Computed values

Cd2Sn2PSb3 (space group C2); DFT (r2SCAN); calculated gap between filled and empty levels 0.072 eV
K2Li2PbO4 (space group C2/m), F(i)^{×} center, cell size N_atoms = 27; hybrid DFT (HSE06); calculated gap between filled and empty levels 2.659 eV; net spin moment of the cell 1 μB; largest spin moment on one atom 0.706 μB